DFT results

* LiAlMn4Se8 (No. 216): SevenNet-l3i5 (machine-learned potential) (remark: not the ground state) lowest optical phonon at the zone centre (negative if imaginary) 63.44 cm⁻¹